DFT results

Formula  Space group  Case  Method  Remark  Result
monoclinic C3Li2N3NaO3  Cm  -  PBEsol  doubtful  hole mass (harmonic mean over directions) 2.450 m_e
InGaS2  R3m  sheet, 1 layer  HSE06@PBE  -  theoretical smallest direct gap 2.942 eV